DFT results

amorphous In-Ga-Zn-O (In:Ga:Zn = 2:1:3), O atom (bonded to 2 In and 2 Zn; 2.96 Å from the defect) at an O vacancy holding two H (charge 0; as two H on metals; the missing O was bonded to 1 In, 1 Ga and 2 Zn; nearest metals Ga at 1.9 Å, Zn at 2.1 Å, Zn at 2.1 Å, In at 2.4 Å and Zn at 3.3 Å) by DFT (r2SCAN) (remark: such values missed their lab check; a learned potential made the glass) => ¹⁷O quadrupolar coupling constant C_Q 5.58 MHz, quadrupolar asymmetry parameter ηQ 0.14
initially unpassivated palladium (110) surface with chlorine adsorbed to an areal density of 2.3 atoms/nm², 0.86 nm² slab cell by r2SCAN+rVV10 (remark: from a provisional projection; its electronic state is in doubt; r2SCAN+rVV10's magnetism here may be an artefact) => ICOHP(Cl-Pd), mean for added Cl bonded to 2 Pd -1.88 eV, ⟨ICOBI⟩(Cl–Pd), added Cl, CN_Pd = 2 0.28
amorphous form of InGaZnO4, Zn atom (bonded to 4 O; 3.46 Å from the defect) at an O vacancy (charge +2; the missing O was bonded to 2 In and 2 Zn; nearest metals Zn at 2.2 Å, In at 2.4 Å, In at 2.4 Å, Ga at 3.0 Å and Zn at 3.5 Å) by DFT (r2SCAN) (remark: such values missed their lab check; a learned potential made the glass; includes a lasting rearrangement of the glass) => C_Q(⁶⁷Zn) 33.0 MHz, quadrupolar asymmetry parameter ηQ 0.49
the reaction AlCl* → Al* + Cl* on Cu(111) by r2SCAN+rVV10//rev-vdW-DF2 (remark: this method puts whole depositions too far uphill) => reaction energy relative to isolated adsorbed species, without coadsorbate interactions 0.81 eV
LuPtP (P-6m2), r2SCAN structure by LAK + Boltzmann transport with a constant relaxation time (remark: the same calculation in r2SCAN missed its lab check on Hall coefficients for a constant mean free path; the lattice has imaginary phonons at 295 K in one or more functionals; a component's sign depends on the scattering that is assumed) => low-field Hall coefficient R0 for H ∥ a at T = 295 K 0.310 ×10⁻¹⁰ m³/C, RH (ordinary, B → 0, B ∥ c, T = 295 K, negative if electron-like) 13.7 ×10⁻¹⁰ m³/C, directional mean of the ordinary Hall coefficient for ωcτ ≪ 1 at 295 K (RH < 0 for electrons) 4.78 ×10⁻¹⁰ m³/C
amorphous Ta2O5 with 4.7 OH per nm², reaction Hf(OtBu)4 → Hf(OtBu)3* + OtBu* (Hf(OtBu)4 = tetrakis(tert-butoxo)hafnium), 1.27 nm² cell by HSE06-D3(BJ)//r2SCAN+rVV10 (remark: r2SCAN+rVV10 missed its lab check on barriers; crowded by its periodic images; one patch of a glass that a learned potential made; the slab has a lower form) => activation barrier from the adsorbed state 0.75 eV, apparent activation energy relative to the separated reactants -1.76 eV
otherwise clean Si(001)-2×1 with one Sb atom substituted at the nearest equivalent top-layer site that is not bonded to the site, reaction H* + H* → H2(g) (recombinative desorption) at the two atoms of one dimer (Si-H and Si-H), in-plane supercell area 2.36 nm² by transition-state theory on rev-vdW-DF2//r2SCAN+rVV10 (remark: r2SCAN+rVV10 missed its lab check on barriers) => log10 of the rate coefficient for crossing the barrier, in s⁻¹, at 400 °C -4.2, log10 of the rate coefficient for crossing the barrier, in s⁻¹, at 600 °C -0.1, log10 of the rate coefficient for crossing the barrier, in s⁻¹, at 800 °C 2.4, log10 of the rate coefficient for crossing the barrier, in s⁻¹, at 1000 °C 4.2
gaseous CF3C≡CH, name: 3,3,3-trifluoropropyne by binary-encounter-Bethe (BEB) theory on Hartree-Fock orbitals with an ωB97M-V threshold (remark: not checked against measurements) => total electron-impact ionization cross section Q_ion(100 eV) 7.63 Å², total electron-impact ionization cross section Q_ion(200 eV) 6.79 Å², total electron-impact ionization cross section Q_ion(500 eV) 4.38 Å², total electron-impact ionization cross section Q_ion(1000 eV) 2.77 Å²